First-principles data

Si: the Si(001) surface with 1 Br, 1 Cl, 1 Si and 1 H added, structure d3ad27 by r²SCAN → energy change from the start -0.86 eV